First-principles data

Ta3Nb2S2 in I4/mmm, No. 139
functional: DFT-PBEsol
cell volume per atom: 16.6 Å³ per atom

Al2WO6 in P321, No. 150
functional: DFT-r2SCAN
net magnetization: 0.00 Bohr magnetons per atom